DFT results

When the (001) facet of scandium iron phosphide (ScFe4P2) [No. 136] (7.0 Å thick film) is calculated with r2SCAN (remark: doubtful), the WF is 4.22 eV. We ran MS0 on the (11-20) facet of magnesium yttrium sulfide (MgY2S3) [No. 164] (7.6 Å thick film) and found that its WF is 2.43 eV. When the (100) facet of Ni2AuGa intermetallic [No. 51] (8.9 Å thick film) is calculated with r2SCAN, the WF is 4.36 eV. When the (101) facet of Ti5In4Al intermetallic [No. 123] (8.7 Å thick film) is calculated with r2SCAN+rVV10, the WF is 3.73 eV. When a 2D sheet of iron nickel telluride (Fe2NiTe2) [No. 72] (2-layer-thick film) is calculated with r2SCAN+rVV10, the WF is 4.33 eV. When the (11-20) facet of tantalum tin selenide (TaSnSe2) [No. 187] (8.5 Å thick film) is calculated with r2SCAN+SOC, the WF is 4.27 eV. We ran HSE06+D3(BJ) on a sheet of Hf3TiTe8 [R-3m] (2 layers) and found that its WF is 4.85 eV. We ran HSEsol on the (10-10) facet of Ca4Mg3 intermetallic [No. 148] (8.6 Å thick film) and found that its WF is 3.05 eV.